Computed values

Task: estimate the ωB97M-V//ωB97X-D3(BJ) result for gaseous MoCl3(NCMe)2⁻ (in loosely held pieces, anion of: bis(acetonitrile)trichloromolybdenum).
Answer: spin multiplicity of the ground state 5

Task: estimate the r²SCAN with a full core hole result for an O atom (neighbours In at 2.04 Å (which has 5 O), In at 2.06 Å (6 O), In at 2.09 Å (5 O)) in In2O3 in the amorphous phase (sample 2, generated by quenching, no defect introduced, smeared by 1 eV, energy axis anchored to the peak position measured for ZnO) (remark: not checked against measurements; a learned potential made the glass).
Answer: maximum cross-section σ_max of the 1st of 2 O K-edge absorption peaks 0.99 Mb and O K-edge XAS peak cross-section (peak 2 of 2) 0.90 Mb

Q: What does PBEsol ΔSCF on r²SCAN+rVV10 geometries give for a C atom (bonded to 3 C; C-C 1.35 to 1.49 Å; one of 2 alike) of gaseous pentamethylcyclopentadiene (C5Me5H) (free gas-phase molecule)?
A: The C 1s XPS binding energy on the vacuum scale with single-line experimental calibration is 289.72 eV and the C 1s BE shift from C with 4 bonded H neighbors in CH4 vapor is -1.12 eV.

Q: What does transition-state theory on optB88-vdW//r²SCAN+rVV10 give for the reaction Ru(tmm)(CO)3 → Ru(tmm)(CO)2* + CO (Ru(tmm)(CO)3 = tricarbonyl(trimethylenemethane)ruthenium) at a full inhibitor layer of bis(dimethylamino)dimethylsilane (bound by SiMe2(NMe2)2 + H* → SiC4H12N* + C2H7N; 2.3 per nm²) on hydroxylated monoclinic ZrO2(-111), with 4.5 bridging OH per nm² (1.33 nm² cell, gas at 10 Pa) (remark: not checked against measurements; from a constrained structure, not a true saddle; the final products' energy is unknown; the reference layer relaxed to a lower form; with estimated vibrations)?
A: The log10 of the net rate per site in s⁻¹ at 150 °C, ignoring competing reactions is -65.3, the log10 of the net rate per site in s⁻¹ at 250 °C, ignoring competing reactions is -53.0 and the log10 of the net rate per site in s⁻¹ at 350 °C, ignoring competing reactions is -44.6.

Q: What does r²SCAN+rVV10 give for anatase-type TiO2 with Ge occupying 3 of the Ti sites in 8 formula units (one SQS supercell relaxed to zero stress, P2 symmetry) (remark: not checked against measurements)?
A: The average length of the bonds to germanium is 1.893 angstrom, the shortest bond distance involving germanium is 1.877 angstrom, the effective CN of Ge atoms is 6, the maximum deviation of germanium from its ideal crystallographic position is 0.05 angstrom, the average length of the bonds to titanium is 1.943 angstrom and the shortest bond distance involving titanium is 1.910 angstrom.

Task: estimate the a mean-field microkinetic model on RPBE//rev-vdW-DF2 (worse than guessing on published processes) result for the thermal ALD process for NiSi with Ni(PF3)4 as the first precursor and SiH4 as the second reactant on Ni- and Si-co-terminated NiSi(111) (doses: 10 Pa for 2 s then 100 Pa for 10 s, with 5 s purges) (remark: this model missed its lab check; no growth of NiSi; that may be false, as this functional puts deposition too far uphill; not yet steady).
Answer: net growth per cycle (GPC) of Ni at 200 °C 0.0088 atoms/nm², net growth per cycle (GPC) of Si at 200 °C 0.011 atoms/nm², net growth per cycle (GPC) of Ni at 300 °C 0.00 atoms/nm² and net growth per cycle (GPC) of Si at 300 °C 0.044 atoms/nm²

Task: estimate the harmonic transition-state theory on rev-vdW-DF2 result for the reaction CH2F2* → CHF2* + H* on Rh(111) (remark: this method missed its lab check on barriers).
Answer: log10 kf(200 °C) in s⁻¹ 6.3, log10 kf(300 °C) in s⁻¹ 7.3, log10 kf(400 °C) in s⁻¹ 8.0, log₁₀(k_−1/s⁻¹), reverse step, per site with θ = 1 for each reacting adsorbate, T = 300 °C 5.1 and log10 of the fraction of gas-phase collisions with the surface that lead to reaction at 300 °C -5.8

Q: What does HSE06 on r²SCAN geometries give for a Zn atom (neighbours O at 1.94, 1.94, 1.95 and 1.98 Å; nearest metal Zn at 3.03 Å; 2.07 Å from the defect) at an O vacancy (charge +2; the missing O was bonded to 1 In, 1 Ga and 1 Zn; nearest metals In at 1.7 Å, Zn at 2.1 Å, Zn at 3.0 Å, Ga at 3.1 Å and Ga at 3.4 Å) in InGaZnO4 in the amorphous phase (remark: such values missed their lab check; a learned potential made the glass; includes a lasting rearrangement of the glass)?
A: The ⁶⁷Zn C_Q is -11.6 MHz and the asymmetry parameter of the nuclear quadrupole interaction is 0.62.

Q: What does LDA give for Y/Sc co-doped Hf0.5Zr0.5O2 (3.12/3.12 cat.%, antipolar o-phase, Pbca) with 1.56% of its O sites vacant for charge balance (zero stress, one Hf15Zr15YScO63 special quasirandom structure (SQS)) (remark: not checked against measurements)?
A: The shortest cell edge in the pseudocubic setting is 4.979 angstrom, the median of the three pseudocubic lattice parameters is 5.036 angstrom and the longest pseudocubic axis is 5.195 angstrom.

Task: estimate the RPBE on rescaled r²SCAN geometries result for a free-standing 3.98 nm thick (110) film of Ta [Im-3m] (17 atomic layers).
Answer: DOS at EF 1.30 states/(eV atom)

Task: estimate the r²SCAN-D4/SMD//B3LYP-D4 result for the aqueous cleavage of the Si-C bond of Si(CH3)2(OH)-CH3 (a cluster model of a low-k organosilicate) by HF2⁻ (3 further explicit waters, etchant at 1 mol/L, direct path with no adduct) (remark: this method missed its lab check; B3LYP-D4 and ωB97M-V disagree, so the saddle may be misplaced).
Answer: Gibbs free energy barrier at 25 °C (largest rise from the reactants or any preceding minimum) 152.7 kJ mol⁻¹ and log10 k (Eyring, per bond, k in s⁻¹, 25 °C, 1 M etchant) -14.0

Q: What does r2SCAN give for an In atom (bonded to 5 O; to 6 O without the defect; 2.17 Å from the defect) at an O vacancy (charge 0; the missing O was bonded to 1 In and 3 Zn; nearest metals Zn at 1.7 Å, Zn at 1.8 Å, Zn at 2.1 Å, In at 2.2 Å and Zn at 2.9 Å) in In-Zn-O in the amorphous phase (In:Zn at. ratio 1:5) (remark: such values missed their lab check, which had only other elements; a learned potential made the glass; it may ionize in a larger cell; the sign means little, as η is near 1)?
A: The indium-115 quadrupolar coupling C_Q is -135 MHz and the asymmetry parameter of the nuclear quadrupole interaction is 0.93.